La2BaSe4 (space group Pnma, #62)
functional: r2SCAN+rVV10
Ba a-axis RMS displacement at 298 K: 0.106 Å
root-mean-square displacement of barium atoms along b at 298 K: 0.097 Å
298 K rms displacement ⟨u_c²⟩^(1/2) of barium atoms: 0.106 Å
La a-axis RMS displacement at 298 K: 0.099 Å
root-mean-square displacement of lanthanum atoms along b at 298 K: 0.086 Å
298 K rms displacement ⟨u_c²⟩^(1/2) of lanthanum atoms: 0.100 Å

α-lithium orthoborate
functional: DFT-r2SCAN
Li a-axis RMS displacement at 298 K: 0.109 Å
root-mean-square displacement of lithium atoms along b at 298 K: 0.106 Å
298 K rms displacement ⟨u_c²⟩^(1/2) of lithium atoms: 0.105 Å
B a-axis RMS displacement at 298 K: 0.082 Å
root-mean-square displacement of boron atoms along b at 298 K: 0.076 Å
298 K rms displacement ⟨u_c²⟩^(1/2) of boron atoms: 0.073 Å

Ga2Sr3As4 (space group C2/c, #15)
functional: r2SCAN+rVV10
As a-axis RMS displacement at 298 K: 0.094 Å
root-mean-square displacement of arsenic atoms along b at 298 K: 0.086 Å
298 K rms displacement ⟨u_c²⟩^(1/2) of arsenic atoms: 0.105 Å

TaHfScO6 (space group P4_2nm, #102)
functional: DFT-r2SCAN
298 K rms displacement ⟨u_c²⟩^(1/2) of oxygen atoms: 0.067 Å
√⟨u_⊥c²⟩ of O at 298 K: 0.077 Å

Nd2S3 (space group Pnma)
functional: DFT-r2SCAN
Nd a-axis RMS displacement at 298 K: 0.085 Å
root-mean-square displacement of neodymium atoms along b at 298 K: 0.074 Å
298 K rms displacement ⟨u_c²⟩^(1/2) of neodymium atoms: 0.084 Å
S a-axis RMS displacement at 298 K: 0.087 Å
root-mean-square displacement of sulfur atoms along b at 298 K: 0.085 Å
298 K rms displacement ⟨u_c²⟩^(1/2) of sulfur atoms: 0.086 Å

LiSAF (LiSAF)
functional: DFT-r2SCAN
298 K rms displacement ⟨u_c²⟩^(1/2) of lithium atoms: 0.139 Å
√⟨u_⊥c²⟩ of Li at 298 K: 0.116 Å
298 K rms displacement ⟨u_c²⟩^(1/2) of strontium atoms: 0.081 Å
√⟨u_⊥c²⟩ of Sr at 298 K: 0.106 Å
298 K rms displacement ⟨u_c²⟩^(1/2) of aluminum atoms: 0.096 Å
√⟨u_⊥c²⟩ of Al at 298 K: 0.088 Å

GaNiAgF6 (space group P-31c, #163)
functional: r2SCAN+U
298 K rms displacement ⟨u_c²⟩^(1/2) of silver atoms: 0.110 Å
√⟨u_⊥c²⟩ of Ag at 298 K: 0.132 Å
298 K rms displacement ⟨u_c²⟩^(1/2) of nickel atoms: 0.128 Å
√⟨u_⊥c²⟩ of Ni at 298 K: 0.094 Å
298 K rms displacement ⟨u_c²⟩^(1/2) of gallium atoms: 0.123 Å
√⟨u_⊥c²⟩ of Ga at 298 K: 0.092 Å

ZrNb(PO4)3 (space group R3c)
functional: DFT-r2SCAN
298 K rms displacement ⟨u_c²⟩^(1/2) of zirconium atoms: 0.073 Å
√⟨u_⊥c²⟩ of Zr at 298 K: 0.068 Å
298 K rms displacement ⟨u_c²⟩^(1/2) of niobium atoms: 0.069 Å
√⟨u_⊥c²⟩ of Nb at 298 K: 0.063 Å
298 K rms displacement ⟨u_c²⟩^(1/2) of phosphorus atoms: 0.081 Å
√⟨u_⊥c²⟩ of P at 298 K: 0.073 Å